{"compound": "CuCrSe2", "space_group": "No. 160", "method": "DFT-r2SCAN", "magnetic moment per atom [μB/atom]": 0.75}
{"compound": "Fe4AlGeO8", "space_group": "No. 216", "method": "DFT-PBEsol", "magnetic moment per atom [μB/atom]": 1.21}
{"compound": "RhCoAl2", "space_group": "P4/mmm", "system": "(110) surface, 6.2 Å film", "method": "WC", "magnetic moment per atom [μB/atom]": 0.09}
{"compound": "FeWCoNi", "space_group": "No. 67", "method": "DFT-PBEsol", "magnetic moment per atom [μB/atom]": 0.50}
{"compound": "Pt2Ni3", "system": "(100) film, about 8 Å thick ({211} on the underlying cubic axes)", "method": "DFT (LDA)", "magnetic moment per atom [μB/atom]": 0.58}
{"compound": "Fe2Ni", "space_group": "P-3m1", "system": "(10-10) surface, 13.5 Å film", "method": "PW91", "magnetic moment per atom [μB/atom]": 1.91}
{"compound": "Rb2NiO2", "space_group": "No. 139", "method": "DFT-r2SCAN", "magnetic moment per atom [μB/atom]": 0.40}
{"compound": "L21 MnAu2Al(110) surface", "system": "6.8 Å slab", "method": "LDA (VWN)", "magnetic moment per atom [μB/atom]": 1.04}